{"formula": "BaSc2S3", "sg": "P-3m1", "case": "(11-20) surface, 9.5 Å film", "xc": "optB88-vdW", "work function [eV]": 2.4}
{"formula": "tetragonal Ru₄Zn₂GaGe (ruthenium zinc gallium germanide)", "sg": "P4/mmm", "case": "neutral vacancy on the Ge sublattice, supercell of 32 atoms", "xc": "GGA-PBEsol", "density of states within about 0.4 eV of the Fermi level [states/eV per atom]": 1.125}
{"formula": "hexagonal MgAg₃ intermetallic", "sg": "P6₃/mmc", "case": "(0001) face, d_slab = 4.7 Å", "xc": "GGA-PBEsol", "density of states within about 0.2 eV of the Fermi level [states/eV per atom]": 0.392}
{"formula": "hexagonal Y₃Pt₂AgIn₃ intermetallic", "sg": "P6̄2m", "case": "(101̄0) face, d_slab = 20.0 Å", "xc": "HSE06", "work function [eV]": 3.4}
{"formula": "monoclinic LaCu₃P₂ (lanthanum copper phosphide)", "sg": "C2/m", "xc": "GGA-PBEsol", "volume [Å³ per atom]": 16}
{"formula": "MnS₂ (manganese sulfide)", "case": "neutral vacancy on the S sublattice in a sheet, supercell of 36 atoms", "xc": "HSE06", "remark": "doubtful", "work function [eV]": 6.1}
{"formula": "Pt8Zn4Si3Ge", "sg": "Cm", "xc": "MACE-MPA-0 (machine-learned potential)", "shear modulus (Hill average) [GPa]": 40.75, "Young's modulus (Hill average) [GPa]": 108.6, "highest zone-centre vibration of the computed cell [cm⁻¹]": 346.5, "energy of mixing from Pt2ZnSi and Pt2ZnGe in the P21/m structure [meV/atom]": 1.822, "Poisson's ratio (Hill average)": 0.333, "longitudinal speed of sound in a polycrystal [km/s]": 3.574}
{"formula": "NbP2", "sg": "C2/m", "case": "(010) surface, 4.9 Å film", "xc": "PET-OMat-S (machine-learned potential)", "surface energy [J/m²]": 1.6}